Calculations on CuGa3Al2O8 (space group No. 44) with DFT (r2SCAN) yield an a of 5.717 Å, a lattice parameter b of 5.879 Å and a c-axis length of 8.181 Å.